Simulation summary

La2Ti2O7(110) surface (space group C2/m), thickness t = 5.8 Å by r²SCAN -> surface formation energy 0.90 J m⁻²
Y2HfN3(001) surface (space group I4/mmm), thickness t = 14.1 Å by PBEsol -> surface formation energy 1.05 J m⁻²
RbUAuTe3 (space group Cmcm), (110) surface, 12.5 Å film by LDA (remark: doubtful: it includes the strain energy of another functional's geometry) -> surface formation energy 0.53 J m⁻²
ScHfZr2(001) surface (space group Pnma), thickness t = 19.2 Å by r²SCAN -> surface formation energy 1.83 J m⁻²
B2 UAs(110) surface, thickness t = 14.6 Å by MACE-MPA-0 (machine-learned potential) -> surface formation energy 0.92 J m⁻²
Nb3W2Mo4 (space group P-3m1), (10-10) surface, 15.5 Å film by r2SCAN+SOC (remark: doubtful: it includes the strain energy of another functional's geometry) -> surface formation energy 3.24 J m⁻²
Ru3RhAl4(100) surface (space group I4/mmm), thickness t = 4.2 Å by PET-OMAD-S (machine-learned potential) -> surface formation energy 2.42 J m⁻²
Rh2B(010) surface (space group Pnma), thickness t = 7.5 Å by PBEsol -> surface formation energy 2.35 J m⁻²
LiRhS2(10-10) surface (space group P-3m1), thickness t = 9.3 Å by LDA (remark: doubtful: it includes the strain energy of another functional's geometry) -> surface formation energy 1.12 J m⁻²
YSc5S6(010) surface (space group C2/m), thickness t = 16.5 Å by HSE06 (remark: doubtful: it includes the strain energy of another functional's geometry) -> surface formation energy 0.98 J m⁻²
MoP(110) surface (space group I4_1md), thickness t = 5.6 Å by PET-MAD-S 1.6 (machine-learned potential) -> surface formation energy 1.99 J m⁻²
Hg3S2Se(010) surface (space group Cmc2_1), thickness t = 10.9 Å by r2SCAN+D4 -> surface formation energy 0.27 J m⁻²
IrNiCu2(110) surface (space group P4mm), thickness t = 5.5 Å by HSE12s (remark: doubtful: it includes the strain energy of another functional's geometry) -> surface formation energy 1.98 J m⁻²
Mn3P (space group Cmcm), (001) surface, 6.9 Å film by PBEsol (remark: not the ground state; doubtful) -> surface formation energy 2.67 J m⁻²
BaMg2AuZn(100) surface (space group I4mm), thickness t = 9.0 Å by r²SCAN -> surface formation energy 0.70 J m⁻²
Ba2AgO4 (space group I4/mmm), (001) surface, 19.3 Å film by HSE06 (remark: doubtful: it includes the strain energy of another functional's geometry) -> surface formation energy 0.45 J m⁻²